{"formula": "amorphous Ge13Te37S50 (at.%)", "xc": "r2SCAN+rVV10", "remark": "a learned potential made the glass", "volumetric mass density [g/cc]": 3.952, "Young modulus [GPa]": 15.8, "average coordination number Z": 2.32, "mean bond distance [angstrom]": 2.402, "energy of formation from the elements [eV per atom]": -0.0311}
{"formula": "amorphous SiO1.455N0.364", "xc": "a learned potential", "volumetric mass density [g/cc]": 2.425, "atomic number density ρ_0 [atoms/nm³]": 72.92, "mean coordination of the cations": 3.992}
{"formula": "amorphous ZrO2–SiO2 (83 mol% ZrO2, 17 mol% SiO2)", "xc": "r2SCAN", "remark": "a learned potential made the glass", "static relative permittivity ε_r": 19.8}
{"formula": "amorphous Ge47Sb23S30 (at.%)", "xc": "r2SCAN with HSE06's shift", "remark": "a learned potential made the glass", "real part of the refractive index at 1550 nm": 4.530}
{"formula": "amorphous Ge7Sb39Te54 (at.%)", "xc": "r2SCAN+rVV10", "remark": "a learned potential made the glass", "volumetric mass density [g/cc]": 5.786, "Young modulus [GPa]": 20.2, "average coordination number Z": 2.70, "mean bond distance [angstrom]": 2.862, "energy of formation from the elements [eV per atom]": 0.0223}
{"formula": "amorphous As21Ge15Te49Se15", "xc": "r2SCAN with HSE06's shift", "remark": "a learned potential made the glass; this method failed a lab check: Tauc gap, between like materials", "calculated Tauc band gap [eV]": 0.875}
{"formula": "amorphous Ta55Hf45 oxide", "xc": "r2SCAN", "remark": "a learned potential made the glass", "static relative permittivity ε_r": 18.6}
{"formula": "amorphous Zn50Ge30Si20 oxide", "xc": "r2SCAN", "remark": "a learned potential made the glass", "static relative permittivity ε_r": 8.64}